First-principles data

crystal  space group  system  experimental value  functional  remark  result
Sc4TeS2  Cmcm  (131) surface  -  r2SCAN+rVV10  -  specific surface energy 1.02 J/m2
BaCu2GeSe4  P3121  -  -  an optimally tuned hybrid (PBE-based)  -  tuned short-range Hartree–Fock exchange fraction 33.3 %; mean-square spread of the Wannier orbital chosen for optimal tuning 2.64 Å²
La3Rh2  R-3  (21-31)-oriented surface  -  r2SCAN  -  work function φ 2.84 eV
Hf2ZrIrN  Cmcm  -  -  r2SCAN  -  surface energy γ of the lowest-energy face in its most stable termination 1.92 J/m2
HfZr2N4  Cmc21  (011)-oriented surface  -  r2SCAN  -  specific surface energy 1.94 J/m2
triiron tetraselenide  C2/m  -  -  r2SCAN  -  modulus of elasticity in shear 15 GPa; Young's modulus 39 GPa
BaSrCuSi  R3m  (0001)-oriented surface  -  PBEsol  -  specific surface energy 0.30 J/m2
Sn24Ge7SiO40  P1  -  -  r2SCANh  -  E_form -1.50 eV per atom
ZrTa5C6  C2/m  (10-1) surface  -  the study of adsorption in HSE06 (starting from r2SCAN's structures)  -  E_ads(O) from HSE06 0.029 eV
Hf2Zr2O  P4/mmm  -  -  r2SCAN+rVV10  -  crystal density 10.08 g cm⁻³; energy above the lowest-energy combination of other phases 54 meV atom⁻¹; atomisation energy per atom 6.83 eV per atom; density of states at the Fermi level 0.66 per eV per atom
β-gallium(III) oxide  -  -  band gap 4.8 eV  G0W0 with the Bethe-Salpeter equation (from r2SCAN)  estimated for the indirect exciton, with the direct one at 4.70 eV  calculated optical gap E_opt from G_0W_0 plus the Bethe-Salpeter equation 4.61 eV
ordered Sn0.8Ge0.2Te0.8Se0.2  R3m  -  -  HSE06  -  calculated smallest direct gap 0.59 eV; bandgap calculated with spin–orbit coupling (SOC) 0.25 eV